Simulation summary

| Compound | Space group | System | Method | Result | lab value |
|---|---|---|---|---|---|
| Li4TaRh3O8 | R-3m | - | LAK | computed energy gap 0.0 eV | - |
| InGa2N2Sb | Imm2 | - | PET-OMat-S (machine-learned potential) | atomic volume 18 Å3/atom | - |
| CoFe | Cmmm | - | PBEsol | magnetic moment 2.1 Bohr magnetons per atom | CoFe (ordered CsCl type, Pm-3m): saturation moment per atom = 2.5 μB (298 K, atomically ordered, approximate value) |
| β-Si3N4 | P63/m | started as P63/m | PET-OMat-S+D3(BJ) (machine-learned potential) | total energy with respect to the P31c structure 1.03 meV atom⁻¹ | - |